Computed values

formula  symmetry  case  method  result
Cu3WSe5  P-3  -  r2SCAN+rVV10  volumetric mass density 6.90 g cm⁻³; energy relative to the most stable decomposition products 37 meV atom⁻¹; cohesive energy 4.11 eV atom⁻¹; DOS at E_F 0.33 per eV per atom
FeHfZrS5  C2/m  -  r2SCAN+rVV10  volumetric mass density 4.63 g cm⁻³; energy relative to the most stable decomposition products 69 meV atom⁻¹; cohesive energy 5.54 eV atom⁻¹; DOS at E_F 0.27 per eV per atom
GaInCa₂ON₂  Pnma, no. 62  -  r2SCAN  volumetric mass density 4.89 g cm⁻³; cohesive energy 4.38 eV atom⁻¹
In₂TeSe₅  P1, no. 1  -  r2SCAN+rVV10  volumetric mass density 5.48 g cm⁻³; energy relative to the most stable decomposition products 24 meV atom⁻¹; cohesive energy 3.07 eV atom⁻¹; DOS at E_F 0.02 per eV per atom
Fe₆TaTi  P-6m2, no. 187  -  r2SCAN  volumetric mass density 9.04 g cm⁻³; cohesive energy 5.00 eV atom⁻¹; DOS at E_F 0.74 per eV per atom
AgPdNbO4  Cc  -  r2SCAN  volumetric mass density 7.12 g cm⁻³; energy relative to the most stable decomposition products 29 meV atom⁻¹; cohesive energy 5.17 eV atom⁻¹; DOS at E_F 0.06 per eV per atom
FeCoHoCl₇  P-1, no. 2  -  r2SCAN+U+rVV10  volumetric mass density 3.95 g cm⁻³; energy relative to the most stable decomposition products -1 meV atom⁻¹
Al₄Co₂Mn  R-3m, no. 166  -  r2SCAN  volumetric mass density 5.05 g cm⁻³; energy relative to the most stable decomposition products 22 meV atom⁻¹; cohesive energy 4.27 eV atom⁻¹; DOS at E_F 0.33 per eV per atom
MoHfZnO₆  P-1, no. 2  -  r2SCAN  volumetric mass density 7.03 g cm⁻³; energy relative to the most stable decomposition products 23 meV atom⁻¹; cohesive energy 5.96 eV atom⁻¹
O₄Al₄F₁₆  P-1, no. 2  -  r2SCAN+rVV10  volumetric mass density 2.94 g cm⁻³; energy relative to the most stable decomposition products 27 meV atom⁻¹; cohesive energy 4.31 eV atom⁻¹
Mn₃Si₈B₄₈  Pm, no. 6  -  r2SCAN  volumetric mass density 2.72 g cm⁻³; energy relative to the most stable decomposition products 27 meV atom⁻¹; cohesive energy 5.89 eV atom⁻¹; DOS at E_F 0.12 per eV per atom
Sn₄C  I4₁/a, no. 88  -  r2SCAN  volumetric mass density 6.13 g cm⁻³; energy relative to the most stable decomposition products 454 meV atom⁻¹; cohesive energy 3.68 eV atom⁻¹; DOS at E_F 0.00 per eV per atom
WTiInN₂  P-3m1, no. 164  no spin  r2SCAN  volumetric mass density 9.67 g cm⁻³; cohesive energy 5.83 eV atom⁻¹; DOS at E_F 0.337 per eV per atom
TcCCl7  P-1  -  r2SCAN+rVV10  volumetric mass density 2.81 g cm⁻³; energy relative to the most stable decomposition products 59 meV atom⁻¹; cohesive energy 3.27 eV atom⁻¹; DOS at E_F 0.29 per eV per atom
GeNbO  Amm2, no. 38  -  r2SCAN  volumetric mass density 6.09 g cm⁻³; energy relative to the most stable decomposition products 124 meV atom⁻¹; cohesive energy 5.82 eV atom⁻¹; DOS at E_F 0.26 per eV per atom
Fe₄CrLu₂Ca₃C₁₀  Amm2, no. 38  -  PBEsol  volumetric mass density 6.03 g cm⁻³; energy relative to the most stable decomposition products 124 meV atom⁻¹; DOS at E_F 0.47 per eV per atom
Y₇B₃  Cmcm, no. 63  -  r2SCAN  volumetric mass density 4.56 g cm⁻³; energy relative to the most stable decomposition products 73 meV atom⁻¹; cohesive energy 4.95 eV atom⁻¹; DOS at E_F 0.74 per eV per atom
Ir2O3F  Amm2  -  r2SCAN  volumetric mass density 11.19 g cm⁻³; energy relative to the most stable decomposition products 133 meV atom⁻¹; cohesive energy 4.87 eV atom⁻¹; DOS at E_F 0.43 per eV per atom
Ge₂MoO₇  P2₁/m, no. 11  -  r2SCAN+rVV10  volumetric mass density 4.71 g cm⁻³; energy relative to the most stable decomposition products 160 meV atom⁻¹; cohesive energy 5.22 eV atom⁻¹
WAlSr₃N₅  P-1, no. 2  -  r2SCAN  volumetric mass density 5.50 g cm⁻³; energy relative to the most stable decomposition products 33 meV atom⁻¹; cohesive energy 5.33 eV atom⁻¹
TiCa₄As₄  P2₁2₁2₁, no. 19  -  r2SCAN  volumetric mass density 3.73 g cm⁻³; cohesive energy 4.01 eV atom⁻¹
NbInF₈  Cmmm, no. 65  -  r2SCAN+rVV10  volumetric mass density 4.61 g cm⁻³; energy relative to the most stable decomposition products 88 meV atom⁻¹; cohesive energy 4.72 eV atom⁻¹
NdFeTe3  Cmcm  -  r2SCAN+rVV10  volumetric mass density 7.27 g cm⁻³; energy relative to the most stable decomposition products 95 meV atom⁻¹; DOS at E_F 0.38 per eV per atom
BaSrBe4P4  Cmmm  -  r2SCAN  volumetric mass density 3.65 g cm⁻³; energy relative to the most stable decomposition products 5 meV atom⁻¹; cohesive energy 4.10 eV atom⁻¹
Au2TiSi  Pmmm  -  r2SCAN  volumetric mass density 11.93 g cm⁻³; energy relative to the most stable decomposition products 68 meV atom⁻¹; cohesive energy 4.38 eV atom⁻¹; DOS at E_F 0.51 per eV per atom
MnMg₃O₄  R-3m, no. 166  -  r2SCAN  volumetric mass density 4.12 g cm⁻³; energy relative to the most stable decomposition products 22 meV atom⁻¹; cohesive energy 5.15 eV atom⁻¹
MnLaBaF₇  P2₁2₁2₁, no. 19  -  r2SCAN+U  volumetric mass density 5.08 g cm⁻³; energy relative to the most stable decomposition products 71 meV atom⁻¹
Cu3ZnO4  P-43n  -  r2SCAN  volumetric mass density 6.60 g cm⁻³; energy relative to the most stable decomposition products 60 meV atom⁻¹; cohesive energy 3.99 eV atom⁻¹
NiTi₅N  P4/nmm, no. 129  -  r2SCAN  volumetric mass density 5.31 g cm⁻³; energy relative to the most stable decomposition products 70 meV atom⁻¹; cohesive energy 5.38 eV atom⁻¹; DOS at E_F 0.71 per eV per atom
Zn₅AgCo₄  P4/mmm, no. 123  -  PBEsol  volumetric mass density 9.21 g cm⁻³; energy relative to the most stable decomposition products 79 meV atom⁻¹; DOS at E_F 1.23 per eV per atom
Hf₂AuO₅  P2₁/c, no. 14  -  r2SCAN+U  volumetric mass density 9.79 g cm⁻³
Zn₄BaO₅  P1, no. 1  -  r2SCAN  volumetric mass density 5.70 g cm⁻³; energy relative to the most stable decomposition products 49 meV atom⁻¹; cohesive energy 4.05 eV atom⁻¹